DFT results

Formula; Space group; Functional; Orientationally averaged effective hole mass (harmonic average) [m₀]; Excess enthalpy over a mechanical mixture of R3m Mg₄STe₃ and R3m Hg₄STe₃ [meV/atom]
ordered Mg₀.₈₇₅Hg₀.₁₂₅S₀.₂₅Te₀.₇₅; Pm, No. 6; DFT-r2SCAN; 0.430; -9.202